Simulation summary

At the r2SCAN+rVV10 level, C2H12ClNNa2O8P2 (P21/m) shows an exfoliation energy of 49.2 meV/Å², an exfoliation energy of 49 meV/atom, an exfoliation energy without relaxing the layer of 62.0 meV/Å², a layer ionisation energy of 6.03 eV and a layer electron affinity of 0.70 eV.
At the r2SCAN+rVV10 level, mercuric bromide (P3̄m1) shows an exfoliation energy of 13.1 meV/Å², an exfoliation energy of 61 meV/atom, a layer ionisation energy of 7.24 eV and a layer electron affinity of 4.68 eV.
According to r2SCAN+rVV10, Ba₄InO (Cmcm) has an exfoliation energy of 44.9 meV/Å², an exfoliation energy of 162 meV/atom, a layer states at Fermi level of 0.20 per eV per atom, a layer band overlap of 0.14 eV and a layer work function of 2.24 eV.
At the r2SCAN+rVV10 level, CrZr3Se8 (R-3m) shows an exfoliation energy of 17.8 meV/Å², an exfoliation energy of 71 meV/atom, an exfoliation energy from a better stacking of 20.7 meV/Å², a layer states at Fermi level of 0.23 per eV per atom and a layer work function of 6.24 eV.
At the r2SCAN+rVV10 level, ScPuBr₄ (P1̄) shows an exfoliation energy of 12.5 meV/Å², an exfoliation energy of 56 meV/atom and an exfoliation energy from a better stacking of 13.1 meV/Å².
At the r2SCAN+rVV10 level, PtTiSe₄ (P2/m) shows an exfoliation energy of 21.4 meV/Å², an exfoliation energy of 79 meV/atom and a layer ionisation energy of 5.33 eV.
At the r2SCAN+rVV10 level, BiTiAsO5 (P-1) shows an exfoliation energy of 18.8 meV/Å², an exfoliation energy of 38 meV/atom and a layer ionisation energy of 6.28 eV.
At the r2SCAN+rVV10 level, TaBS (P3̄m1) shows an exfoliation energy of 23.9 meV/Å², an exfoliation energy of 35 meV/atom, an exfoliation energy from a better stacking of 25.1 meV/Å², a layer states at Fermi level of 0.15 per eV per atom and a layer work function of 5.52 eV.
According to r2SCAN+rVV10, IrV₂Se₆ (P1̄) has an exfoliation energy of 20.6 meV/Å², an exfoliation energy of 70 meV/atom, an exfoliation energy from a better stacking of 21.3 meV/Å², a layer states at Fermi level of 0.11 per eV per atom and a layer band overlap of 0.18 eV.
According to r2SCAN+rVV10, AgVP₂S₆ (P2/c) has an exfoliation energy of 16.4 meV/Å², an exfoliation energy of 52 meV/atom, a layer ionisation energy of 6.19 eV, a layer electron affinity of 5.55 eV and a layer thickness between outermost nuclei of 3.71 Å.
At the r2SCAN+rVV10 level, MnIrTe4 (P2/m) shows an exfoliation energy of 30.5 meV/Å², an exfoliation energy of 139 meV/atom, an exfoliation energy without relaxing the layer of 39.7 meV/Å², a layer states at Fermi level of 0.46 per eV per atom and a layer work function of 5.02 eV.
At the r2SCAN+rVV10 level, Sn5Te6 (R-3m) shows an exfoliation energy of 21.3 meV/Å², an exfoliation energy of 32 meV/atom, a layer states at Fermi level of 0.36 per eV per atom, a layer work function of 5.03 eV and a layer thickness between outermost nuclei of 18.52 Å.
At the r2SCAN+rVV10 level, C₇H₁₄ClN₁₀O₆Sm (P1̄) (remark: 4f levels left out) shows an exfoliation energy of 33.6 meV/Å², an exfoliation energy of 38 meV/atom, an exfoliation energy without relaxing the layer of 44.3 meV/Å² and a layer ionisation energy of 6.00 eV.
At the r2SCAN+rVV10 level, GdBiTe3 (R3m) shows an exfoliation energy of 21.6 meV/Å², an exfoliation energy of 72 meV/atom, a layer step in vacuum level of 1.12 eV, a layer thickness between outermost nuclei of 7.35 Å and a layer strain when freed of 0.2 %.
At the r2SCAN+rVV10 level, Ba₂RhP (R3m) shows an exfoliation energy of 36.6 meV/Å², an exfoliation energy of 144 meV/atom, a layer states at Fermi level of 0.38 per eV per atom, a layer work function of 2.90 eV and a layer net moment of 0.53 μB per formula unit.
At the r2SCAN+rVV10 level, NiAlTe (R3m) shows an exfoliation energy of 23.7 meV/Å², an exfoliation energy of 56 meV/atom, a layer states at Fermi level of 0.30 per eV per atom, a layer step in vacuum level of 0.06 eV and a layer thickness between outermost nuclei of 5.16 Å.
According to r2SCAN+rVV10, Ti₂TeSe₆ (C2/m) has an exfoliation energy of 18.0 meV/Å², an exfoliation energy of 71 meV/atom and an exfoliation energy from a better stacking of 19.7 meV/Å².
According to r2SCAN+rVV10, RhBi₃ (Cmcm) has an exfoliation energy of 39.8 meV/Å², an exfoliation energy of 161 meV/atom, a layer states at Fermi level of 0.54 per eV per atom, a layer work function of 3.99 eV and a layer thickness between outermost nuclei of 4.76 Å.
At the r2SCAN+rVV10 level, PaIBr (C2/m) shows an exfoliation energy of 17.0 meV/Å², an exfoliation energy of 68 meV/atom and a layer ionisation energy of 4.30 eV.
At the r2SCAN+rVV10 level, PdSe₂Cl₂ (C2/m) shows an exfoliation energy of 18.4 meV/Å², an exfoliation energy of 64 meV/atom, a layer ionisation energy of 6.61 eV and a layer electron affinity of 6.29 eV.
At the r2SCAN+rVV10 level, indium(III) telluride (P3̄m1) shows an exfoliation energy of 17.2 meV/Å², an exfoliation energy of 54 meV/atom, an exfoliation energy from a better stacking of 21.5 meV/Å², a layer states at Fermi level of 0.30 per eV per atom and a layer work function of 5.63 eV.
At the r2SCAN+rVV10 level, silicon telluride (P3̄1m) shows an exfoliation energy of 19.9 meV/Å², an exfoliation energy of 79 meV/atom, an exfoliation energy from a better stacking of 20.8 meV/Å², a layer states at Fermi level of 0.48 per eV per atom and a layer work function of 4.75 eV.
At the r2SCAN+rVV10 level, titanium disulfide (P3̄m1) shows an exfoliation energy of 21.3 meV/Å², an exfoliation energy of 72 meV/atom, a layer ionisation energy of 6.08 eV and a layer electron affinity of 5.79 eV.
At the r2SCAN+rVV10 level, lead titanate (C2/m) shows an exfoliation energy of 38.7 meV/Å², an exfoliation energy of 75 meV/atom, an exfoliation energy without relaxing the layer of 50.7 meV/Å² and a layer ionisation energy of 5.38 eV.